| Formula | Space group | Case | Theory | Calculated band gap [eV] | measured |
|---|---|---|---|---|---|
| monoclinic Be₂Zn₂STe₃ | Cm | ε_biax = +3% in the (001) plane | DFT-PBEsol | 1.1 | - |
| rhombohedral ordered Cd₀.₂Hg₀.₈Te | R3m | - | DFT-PBE | 0.0 | Cd0.2Hg0.8Te (alloy, F-43m): band gap 0.16 eV (298 K, optical absorption) |